When the Cr-Rh-Au compound CrRh2Au [#123] is calculated with r²SCAN, the imaginary part of the interband dielectric function at 0.5 eV is 106, the imaginary part of the interband dielectric function at 0.75 eV is 79, the imaginary part of the interband dielectric function at 1 eV is 59, the imaginary part of the interband dielectric function at 1.25 eV is 55, the imaginary part of the interband dielectric function at 1.5 eV is 47 and the imaginary part of the interband dielectric function at 2 eV is 33.
When the Y-Mg-Pd compound Y2Mg3Pd2 [#12] is calculated with r²SCAN, the imaginary part of the interband dielectric function at 3 eV is 5.9 and the imaginary part of the interband dielectric function at 5 eV is 5.5.
When BaMg4Ga2 [Cmmm] is calculated with r²SCAN, the imaginary part of the interband dielectric function at 3 eV is 12 and the imaginary part of the interband dielectric function at 5 eV is 2.4.
When Zr2Ga2Al [C2/m] is calculated with r²SCAN, the imaginary part of the interband dielectric function at 0.5 eV is 52, the imaginary part of the interband dielectric function at 0.75 eV is 32, the imaginary part of the interband dielectric function at 1 eV is 25, the imaginary part of the interband dielectric function at 1.25 eV is 23, the imaginary part of the interband dielectric function at 1.5 eV is 24 and the imaginary part of the interband dielectric function at 2 eV is 20.